First-principles data

BaGa₂Te₄ [I422] was studied in r2SCAN+rVV10, where its energy of formation equals -0.93 eV per atom. Ag6Au [R-3m] was studied in DFT-r2SCAN, where its energy of formation equals 0.00 eV per atom. Pa₂BeB₁₀ [Pbam] was studied in DFT-r2SCAN, where its energy of formation equals -0.52 eV per atom. Within r2SCAN+rVV10, SrHgNpI6 [P312] is found to have an energy of formation of -1.20 eV per atom. Within DFT-r2SCAN, TlOsO₄ [I4₁/a] is found to have an energy of formation of -1.02 eV per atom. Rb₂AuSbS₄ [Pbcm] was studied in r2SCAN+rVV10, where its energy of formation equals -0.78 eV per atom. Mn₃Rh₂Te₈ [C2/m] was studied in r2SCAN+rVV10, where its energy of formation equals -0.38 eV per atom. YCoRhSi₂ [I-4m2] was studied in DFT-r2SCAN, where its energy of formation equals -0.96 eV per atom. Nb3Cu3C [Fd-3m] was studied in DFT-r2SCAN, where its energy of formation equals -0.22 eV per atom. Sc₄Co₃Ir [Pmmm] was studied in DFT-r2SCAN, where its energy of formation equals -0.52 eV per atom. NdBC [P2₁2₁2₁] was studied in DFT-r2SCAN, where its energy of formation equals -0.49 eV per atom. Within DFT-r2SCAN, Mg₆In₂Ga [P-62m] is found to have an energy of formation of -0.15 eV per atom.